Computed values

[r2SCAN on HSE06 geometries] wurtzite ZnO in P63mc, Ru on Zn's site, charge +1, spin 5/2, about C3v symmetry, nucleus: Zn with 4 O at 1.95 to 2.01 Å, 3.3 Å from the atom with the most spin, mean of 6 alike (remark: the isotropic part lacks core polarization): isotropic part of the zinc-67 hyperfine coupling = 0.37 MHz, Zn-67 anisotropic HFCC A_dip (A∥ = A_iso + 2A_dip) = 0.23 MHz